O-deficient site (V_O) with added S close to the a-Al2O3/a-InGaZn4O7 interface (distance from interface 1 into the amorphous Al2O3: 0.2 Å) was studied in HSE06 (remark: one site in one model; this method missed its lab check), where its (+2/0) charge transition level above the a-InGaZn4O7 VBM equals 1.42 eV. complex of one oxygen vacancy and 2 hydrogen atoms near the a-HfO2/a-InGaZn4O7 interface (distance from interface 1 into the amorphous InGaZn4O7: 6.7 Å) was studied in HISS (remark: one site in one model; the glass itself may hold the carrier; the passivant doesn't stay bonded at the defect; includes a wider rearrangement of the stack; the same calculation in HSE06 missed its lab check), where its (+4/+2) charge transition level above the a-InGaZn4O7 VBM equals 3.01 eV.